We ran r2SCAN on MgInS<sub>2</sub>Br (R-3m) and found that its hole mass in the heaviest direction is 3.13 mₑ, its holes' distance to the next band at their edge is 0.25 eV, its electrons' least distance to the next band, among the states near their edge is 0.19 eV, its holes' least distance to the next band, among the states near their edge is 0.00 eV and its mean hole mass within the layers in r2SCAN is 3.13 mₑ. When BaCuSi<sub>2</sub>P<sub>3</sub> (P2<sub>1</sub>/m) is calculated with r2SCAN+rVV10, the hole mass in the heaviest direction is 2.58 mₑ, the holes' distance to the next band at their edge is 0.88 eV, the electrons' least distance to the next band, among the states near their edge is 0.59 eV, the holes' least distance to the next band, among the states near their edge is 0.67 eV, the mean mass of the heavier carrier is 0.60 mₑ and the contrast between the electrons' and the holes' directions is 5.2. When CuTeI (P21/c) is calculated with r2SCAN+rVV10, the hole mass in the heaviest direction is 3.71 mₑ, the holes' distance to the next band at their edge is 0.45 eV, the electrons' least distance to the next band, among the states near their edge is 0.25 eV, the holes' least distance to the next band, among the states near their edge is 0.04 eV and the mean mass of the heavier carrier is 1.32 mₑ. When Sr<sub>2</sub>CaMgSn<sub>2</sub> (P4<sub>2</sub>/nmc) is calculated with r2SCAN+rVV10, the hole mass in the heaviest direction is 7.01 mₑ, the holes' distance to the next band at their edge is 0.00 eV, the electrons' least distance to the next band, among the states near their edge is 0.00 eV, the holes' least distance to the next band, among the states near their edge is 0.00 eV, the mean mass of the heavier carrier is 0.41 mₑ and the contrast between the electrons' and the holes' directions is 10.5. When ZnIn2Se4 (R3m) is calculated with r2SCAN+rVV10 (remark: or more), the hole mass in the heaviest direction is 50 mₑ. We ran r2SCAN+rVV10 on SrY2Se4 (P2/m) and found that its hole mass in the heaviest direction is 2.17 mₑ, its density-of-states mass of the holes is 1.00 mₑ, its holes' distance to the next band at their edge is 0.09 eV and its holes' least distance to the next band, among the states near their edge is 0.04 eV. We ran r2SCAN+rVV10 on Rb<sub>2</sub>HfBr<sub>6</sub> (P-3m1) and found that its hole mass in the heaviest direction is 2.23 mₑ, its holes' distance to the next band at their edge is 0.25 eV, its electrons' least distance to the next band, among the states near their edge is 0.00 eV, its holes' least distance to the next band, among the states near their edge is 0.00 eV, its mean mass of the heavier carrier is 2.40 mₑ and its ratio of the heavier carrier's mean mass to the lighter one's is 1.19. We ran r2SCAN+rVV10 on Ca3In2P4 (Pnnm) and found that its hole mass in the heaviest direction is 0.83 mₑ, its holes' distance to the next band at their edge is 0.16 eV, its electrons' least distance to the next band, among the states near their edge is 0.00 eV, its holes' least distance to the next band, among the states near their edge is 0.08 eV, its distance from the electrons' edge to the other spin's is 0.00 eV and its distance from the holes' edge to the other spin's is 0.00 eV. We ran r2SCAN on chromium sulfide bromide (CrSBr) (Pmmn) and found that its hole mass in the heaviest direction is 3.09 mₑ, its holes' distance to the next band at their edge is 0.32 eV, its electrons' least distance to the next band, among the states near their edge is 0.00 eV and its holes' least distance to the next band, among the states near their edge is 0.14 eV. We ran r2SCAN+rVV10 on LiCaSb (Pnma) and found that its hole mass in the heaviest direction is 0.68 mₑ, its holes' distance to the next band at their edge is 0.20 eV, its electrons' least distance to the next band, among the states near their edge is 0.00 eV, its holes' least distance to the next band, among the states near their edge is 0.12 eV, its mean mass of the heavier carrier is 0.48 mₑ and its contrast between the electrons' and the holes' directions is 19.7. We ran r2SCAN+rVV10 on ScSeBr (Pmmn) and found that its hole mass in the heaviest direction is 32.84 mₑ, its density-of-states mass of the holes is 1.22 mₑ, its holes' distance to the next band at their edge is 0.25 eV, its holes' least distance to the next band, among the states near their edge is 0.18 eV, its ratio of the heaviest to the lightest electron mass within the layers is 1.3 and its electron mass in the lightest direction within the layers is 1.04 mₑ. We ran r2SCAN on LiAl<sub>7</sub>Si<sub>2</sub>N<sub>10</sub> (Pca2<sub>1</sub>) (remark: or more) and found that its hole mass in the heaviest direction is 50 mₑ.